formula  symmetry  system  theory  remark  magnetization M [μB/atom]  experiment
RbTiSe₂  C2/c, monoclinic  (001) surface, 5.5 Å thick  GGA-PBEsol  -  0.2  -
Mn3N2  -  (101) film, about 11 Å thick, with Cd for the outermost Mn  HSE  -  1.6  -
CoPt2Pd  R-3m  (11-20) surface, 8.1 Å film  WC  -  0.8  -
Mg4LaCePtCu  Amm2  -  DFT-LDA  -  0.1  -
TiCu₃  Pm3̄m, cubic  -  GGA-PBEsol  -  0.2  -
Co2Pd2Ni3  R3m  (11-20) surface, 5.1 Å film  r²SCAN  -  1.0  -
Co₂FeAl  I4/mmm, tetragonal  -  GGA-PBEsol  -  1.2  Co2FeAl (Heusler, Fm-3m): saturation moment per atom 1.3 μB
FeCo₆Pd₂  C2/m, monoclinic  -  SCAN+rVV10  -  1.6  -
MnCo₄Ni₂  Cm, monoclinic  -  PBEsol+SOC  -  0.9  -
TaW₂ReSe₈  Pmm2, orthorhombic  -  PBEsol+SOC  -  0.0  -
TaMnPt₂  I4/mmm, tetragonal  -  PBEsol+SOC  -  0.7  -
MgSc₂Co  P4/mmm, tetragonal  (110) surface, 6.6 Å thick  GGA-PBEsol  -  0.0  -
NdNiSb₂  P4/nmm, tetragonal  -  PBEsol+SOC  -  0.8  -
Ir2CoZn  -  (100) film, about 9 Å thick  vdW-DF-C09  -  0.2  -
Fe3Si4  C2/m  (010) surface, 5.4 Å film  MS1  doubtful  0.8  -
Co₂AgAl  P6̄m2, hexagonal  -  r²SCAN  -  0.7  -